First-principles data

formula	system	theory	remark	energy of the final state relative to the neutral site alone and H2 in the gas [eV]
an O vacancy near the interface of amorphous HfO2 on amorphous SiO2 (model 2)	2.6 Å into the amorphous HfO2 from interface 1, total charge 0, reaction: the O vacancy + H2 → 2 H on its cations	DFT (r2SCAN)	one path at one site in one model; the products have a lower arrangement; not checked against measurements	-1.22
O-vacancy defect near the interface of an amorphous La₂O₃ film on amorphous SiO₂	2.4 Å into the amorphous La2O3 from interface 1, total charge 0, reaction: the O vacancy + H2 → 2 H on its cations	RPBE	one path at one site in one model; a lower spin state wasn't relaxed; not checked against measurements	-1.21
intact Al-O bond near the interface of a-Al₂O₃ on SnO(001)	0.4 Å into the amorphous Al2O3 from interface 1, total charge 0, reaction: Al-O + H2 → Al-H + H-O	RPBE	one path at one site in one model; an end point may not be fully relaxed; may include a change elsewhere in the stack; the products have a lower arrangement; not checked against measurements	1.82